Calculations on Zn2V3N (space group P4_132, cubic) (r²SCAN geometry) with DFT (r2SCAN) yield a ⟨vF⟩ of 1.91 ×10⁵ m/s.